First-principles data

- amorphous SiO2 with 4.1 OH per nm², reaction OH* + Si(OH)(OtBu)3 → C12H27O4Si* + H2O (Si(OH)(OtBu)3 = tris(tert-butoxy)(hydroxy)silane), 1.45 nm² cell, gas at 10 Pa: transition-state theory on HSE06-D3(BJ)//r2SCAN+rVV10 (remark: r2SCAN+rVV10 missed its lab check on sticking probabilities; one patch of a glass that a learned potential made; the slab has a lower form; with estimated vibrations) Arrhenius activation energy referenced to the adsorbed state at 250 °C 1.50 eV, log10 of the rate constant from the adsorbed state in s⁻¹ at 250 °C -1.8, log10 of the rate constant of the reverse reaction in s⁻¹ at 250 °C -1.8, log10 of the reaction probability at 250 °C -6.7